DFT results

orthorhombic MnBeB$_{3}$(010) surface [No. 31], spin polarisation off
functional: DFT (r2SCAN)
surface energy σ: 2.81 J m-2

Cu6AgAu6 [I4/mmm], (001) surface
functional: DFT (r2SCAN)
surface energy σ: 1.04 J m-2

Fe3Ni [P4/mmm], (103) surface
functional: DFT (r2SCAN)
surface energy σ: 2.45 J m-2

cubic Sr$_{4}$TiNb$_{3}$O$_{12}$(210) surface [No. 229]
functional: DFT (r2SCAN)
surface energy σ: 1.54 J m-2

tetragonal Sc$_{8}$MgRu$_{12}$Sn$_{3}$(001) surface [No. 139]
functional: DFT (r2SCAN)
surface energy σ: 1.99 J m-2

triclinic Sr$_{4}$Ag$_{2}$HgCd$_{3}$V$_{6}$O$_{24}$(010) surface [No. 1]
functional: DFT (r2SCAN)
surface energy σ: 0.43 J m-2

half-Heusler LiInSi(211) surface
functional: r²SCAN+rVV10
remark: may be polar
surface energy σ: 1.04 J m-2

Sr2CeO4 [Pbca], (100) surface
functional: DFT (r2SCAN)
surface energy σ: 0.88 J m-2